Calculated properties

bare W(110), reaction Hf(NMe2)4 → Hf(NMe2)3* + NMe2* (Hf(NMe2)4 = tetrakis(dimethylamido)hafnium) at a full inhibitor layer of (3-aminopropyl)triethoxysilane (bound by APTES → SiC7H18NO2* + C2H5O*; 1.3 per nm²), 1.48 nm² cell / r²SCAN+rVV10 (remark: not checked against measurements; an unconfirmed saddle; the reference layer relaxed to a lower form) / apparent barrier (transition state vs. separated reactants) 2.08 eV / activation energy from the adsorbed state 2.79 eV / E_TS(inhibited) − E_TS(uninhibited), each at its best site 5.66 eV
a-HfO₂ (6.7 OH/nm²), tris(cyclopentadienyl)lanthanum adsorbed, 1.19 nm² supercell / transition-state theory on optB88-vdW//r²SCAN+rVV10 (remark: not checked against measurements; one patch of a glass that a learned potential made) / k_B T² d ln k_des/dT for molecular desorption at 250 °C 1.56 eV / log10 of the first-order rate constant for molecular desorption in s⁻¹ at 150 °C 0.0 / log10 of the first-order rate constant for molecular desorption in s⁻¹ at 250 °C 3.6 / log10 of the first-order rate constant for molecular desorption in s⁻¹ at 350 °C 6.0 / log10 of the first-order rate constant for molecular desorption in s⁻¹ at 450 °C 7.7
bare TiN(100), reaction [C6H6N]* + Ru(chd)(CO)3 → [C6H6N]Ru(chd)(CO)2* + CO (Ru(chd)(CO)3 = tricarbonyl(1,3-cyclohexadiene)ruthenium) at a full inhibitor layer of aniline (bound by aniline → C6H6N* + ½ H2; 4.5 per nm²), less one molecule per cell,, 1.78 nm² cell / optB88-vdW//r²SCAN+rVV10 (remark: not checked against measurements; a spectator ligand has slipped on or left its metal; an unconfirmed saddle) / apparent barrier (transition state vs. separated reactants) 1.60 eV / activation energy from the adsorbed state 2.36 eV
bare Cu(110), reaction [C4H9S]* + MoCl5 → Cl* + [C4H9S]MoCl4 at a full inhibitor layer of butanethiol (bound by BuSH → C4H9S* + ½ H2; 5.6 per nm²), less one molecule per cell,, 1.08 nm² cell / rev-vdW-DF2//r²SCAN+rVV10 (remark: not checked against measurements; from a constrained structure, not a true saddle; the top may be a constrained point on the way into the layer) / apparent barrier (transition state vs. separated reactants) -0.73 eV
a-SiO₂ (4.1 OH/nm²), reaction O-[C3H9Si]* + Y(MeCp)3 → O-Y(MeCp)2* + [C3H9Si]MeCp (Y(MeCp)3 = tris(methylcyclopentadienyl)yttrium) at a full inhibitor layer of (dimethylamino)trimethylsilane (bound by SiMe3(NMe2) + H* → SiC3H9* + C2H7N; 2.8 per nm²), less one molecule per cell,, at a gas pressure of 10 Pa, in a 1.45 nm² simulation cell / transition-state theory on rev-vdW-DF2//r²SCAN+rVV10 (remark: not checked against measurements; a higher saddle may lie on the way; from a constrained structure, not a true saddle; one patch of a glass that a learned potential made; the slab has a lower form; with estimated vibrations) / log10 of the net turnover frequency in s⁻¹ at 150 °C, neglecting competing reactions -33.6 / log10 of the net turnover frequency in s⁻¹ at 250 °C, neglecting competing reactions -27.8 / log10 of the net turnover frequency in s⁻¹ at 350 °C, neglecting competing reactions -23.8
clean Ru(0001) surface, reaction Al(iBu)3 → Al(iBu)2* + iBu* (Al(iBu)3 = triisobutylaluminium) at a full inhibitor layer of butanethiol (bound by BuSH → C4H9S* + ½ H2; 5.7 per nm²), less one molecule per cell,, at a gas pressure of 10 Pa, in a 1.57 nm² simulation cell / transition-state theory on rev-vdW-DF2//r²SCAN+rVV10 (remark: not checked against measurements; from a constrained structure, not a true saddle; the final products' energy is unknown; with estimated vibrations) / log10 of the net turnover frequency in s⁻¹ at 150 °C, neglecting competing reactions -46.4 / log10 of the net turnover frequency in s⁻¹ at 250 °C, neglecting competing reactions -38.0 / log10 of the net turnover frequency in s⁻¹ at 350 °C, neglecting competing reactions -32.3